Simulation summary

NaMo2O4 (P21/m) by r²SCAN+rVV10 → shear elastic modulus 52 GPa
Cs2Ge2O3 (I213) by GW (G0W0 from HSE06) → calculated band gap E_g 3.55 eV
LiSr2RuO6 (I4/m) by GGA-PBE → V/N 12.3 Å³/atom
Y2GeI2 (R-3m) by r²SCAN+D4 → ΔE_vac across an isolated layer 0.00 eV
TaTe2 (P-3m1) by r²SCAN+D4 → magnetization M 0.00 μB per atom
ScTaBe2B2 (P63/mmc) by r²SCAN → incompressibility 179 GPa
Rb3BiBr6 (R3) by r²SCAN+rVV10 → calculated E_g^dir 4.06 eV
KCrP2Se7 (C2) by r²SCAN → V/N 28.3 Å³/atom